DFT results

| Crystal | Symmetry | System | Theory | Remark | Result |
|---|---|---|---|---|---|
| Mo | Im$\bar{3}$m | unsupported (111) film with a thickness of 1.37 nm, made, 15-atomic-layer-thick film | PBEsol on rescaled r2SCAN geometries | - | density of states at the Fermi level 0.759 states/(eV atom) |
| monoclinic (P21/c) HfO2 with Ti on 12.5% of the cation sites | - | clamped to the polar phase's (001) plane at -2% biaxial strain, in its own lowest orientation, one quasi-random Hf28Ti4O64 cell | DFT (LDA) | not checked against measurements | mean static permittivity (at fixed strain) 18.6; static permittivity normal to the film (at fixed strain, with its long axis along the film's normal and its twofold axis in the film's plane) 15.3; mean optical permittivity 5.33; lowest principal static permittivity (at fixed strain) 14.9; middle principal static permittivity (at fixed strain) 20.0; highest principal static permittivity (at fixed strain) 20.9 |
| amorphous oxide with a metal composition of In:Ga:Zn = 1:3:2 | - | Zn atom (bonded to 4 O; to 5 O without the defect; 2.28 Å from the defect) at an O vacancy (charge 0; the missing O was bonded to 1 In, 1 Ga and 2 Zn; nearest metals Ga at 1.5 Å, Zn at 1.5 Å, Zn at 2.3 Å, In at 2.7 Å and Ga at 3.4 Å) | DFT-r2SCAN | not checked against measurements; a learned potential made the glass; with the core hole its sign may differ | initial-state Zn 1s binding-energy shift (relative to its element's mean in the defect-free film) 0.47 eV; initial-state Zn 1s binding-energy shift (relative to the same atom without the defect) 0.56 eV |
| CH$_3$CH(CH$_2$)NC(CH$_3$)O(ads) → CH$_3$CH(CH)NC(CH$_3$)O(ads) + H(ads) on the Co(0001) surface | - | - | RPBE//rev-vdW-DF2 | - | activation barrier from the adsorbed reactant 0.51 eV |